Simulation summary

| compound | functional | remark | σ(ΔE) over sites per H for vacancy filling from H2(g), q_empty = 0, q_filled = +1, EF = E_CBM [eV] | σ(ΔE) over sites per H for vacancy filling from H2(g), q_empty = +2, q_filled = +1, EF = E_CBM [eV] |
|---|---|---|---|---|
| hydrogen–vacancy complex (one H in V_O) in low-density amorphous InGaZnO4 with ρ = 5.24 g/cm³ | HSE | a learned potential made the glass; not checked against measurements | 0.37 | 0.49 |